compound & method & smallest bond length between N of the adsorbate and Co of the surface [Å] & smallest bond length between N of the adsorbate and Si of the surface [Å] & smallest bond length between Si of the adsorbate and Co of the surface [Å] & shortest adsorbate-surface Si-Si bond length [Å] & r_max(C–N), adsorbate-internal bonds [Å] & C–C bond distance in the adsorbate [Å] \\
\hline
SiHN(C(CH3)(NCH3))(CH3) fragment on Co–Si-terminated CoSi (100) & rev-vdW-DF2 & 1.96 & 1.99 & 2.15 & 2.50 & 1.48 & 1.50 \\